compound & symmetry & system & functional & remark & result & observed \\
\hline
In6Ti5Hf & Immm, #71 & - & r²SCAN & - & average volume per atom 19.4 Å³ per atom & - \\
ZnCuNiRh & F-43m, #216 & copper-site cadmium, 1 out of 8 & AM05 & - & DOS near E_F (about ±0.4 eV) 1.242 states/eV per atom & - \\
MoAsP & P1, #1 & - & r²SCAN & - & average volume per atom 15.9 Å³ per atom & - \\
tetragonal WO3 & P4/ncc, #130 & - & GGA-PBEsol & doubtful: the cell's symmetry or starting geometry may have kept it from a lower structure & computed band gap 0.53 eV & WO3 (P21/c): band gap 2.7 eV \\
Al4GaInCdLa & P4mm, #99 & - & HSE & doubtful: it includes the strain energy of another functional's geometry & heat of formation -0.18 eV atom⁻¹ & - \\
Ba2CaB2S6 & C2/m & (100) surface, 9.9 Å film & MS-PBEl & doubtful: it includes the strain energy of another functional's geometry & surface energy 0.39 J/m^2 & - \\
Hf3Ta2C5 & C2/m & neutral Hf-on-Ta antisite, 30-atom cell & HSE & - & DOS near E_F (about ±0.4 eV) 0.194 states/eV per atom & - \\
BiSb3SeTe5 & Cm, #8 & 2D sheet, 2-layer & HSE06@PBE & - & computed band gap 0.74 eV & - \\
Mn2PbCl6 & P-31m, #162 & - & r²SCAN & doubtful & electron effective mass 1.21 m_0 & - \\
CaBa2S3 & Immm, #71 & - & GW (G0W0@r²SCAN) & - & computed E_g (direct) 3.834 eV & - \\
Pd5Te2 & C2/m & (001) surface, 11.8 Å film & GGA-PBEsol & - & computed band gap 0.00 eV & - \\
ScVAu4 & P4/mmm & - & r²SCAN & - & DOS near E_F (about ±0.4 eV) 0.460 states/eV per atom; near-E_F spin polarization 30.52 %; maximum site-projected spin moment 2.128 μB & - \\